Computed values

TM predicts that ordered Mg₀.₂Cd₀.₂Zn₀.₆Te (100) [Imm2] (8.8 Å film) has an ionization potential of 5.35 eV.
optB88-vdW predicts that Rb₂LaOsO₆ (110) [Fm3̄m] (9.0 Å film) (remark: doubtful: it includes the strain energy of another functional's geometry) has a surface energy of 1.01 J/m².
r²SCAN gives the (100) surface of TiNi4Cu3 [I4/mmm] (5.5 Å film) a mean distance to the nearest neighbour of 2.429 Å, a distance between the film's outermost nuclei of 3.815 Å and a shortest distance between two atoms of 2.382 Å.
HISS gives the (100) surface of InRhO3 [Pnma] (8.1 Å film) a computed band gap of 2.60 eV.
GGA-PBEsol gives HfSn2SiO8 [Immm] a bulk modulus of 210 GPa.
GGA-PBEsol gives Ga₂AlBAs₄ [R3m] a shear modulus (Hill average) of 46.54 GPa, a Young's modulus (Hill average) of 116.7 GPa, an elastic constant C11 of 140.0 GPa, an elastic constant C12 of 47.43 GPa, an elastic constant C13 of 40.16 GPa and an elastic constant C33 of 177.6 GPa.
r²SCAN gives MnRh₄AuGa₂ [P4/mmm] a density of states within about 0.4 eV of the Fermi level of 0.759 states/eV per atom, a spin polarisation near the Fermi level of 27.17 % and a largest spin moment on one atom of 3.445 μB.
rev-vdW-DF2 gives PdTeI₂ [P2₁/m] an energy of formation of -0.47 eV per atom.